GGA-PBEsol gives the (110) surface of V2NbTa2C5 (I4/mmm) (4.3 Å film) a theoretical bandgap energy of 0.0 eV.